ωB97M-V//ωB97X-D3(BJ) predicts that the gas-phase dissociation Nb(O)Et3⁻ → NbEt3 + O⁻ (remark: not checked against measurements) has an energy of dissociation at 0 K of 6.98 eV.